Simulation summary

According to DFT (r2SCAN), a film of a-Zr0.9Ge0.1O2 on gallium nitride (remark: a learned potential made the glass) has a density ρ of the insulating film of 5.17 g/cm^3 and an ε∞ of the gate dielectric of 4.40.
At the DFT (r2SCAN) level, a film of a-Y0.7P0.3O1.8 on 4H-SiC (remark: a learned potential made the glass) shows a density ρ of the insulating film of 4.25 g/cm^3 and an ε∞ of the gate dielectric of 3.17.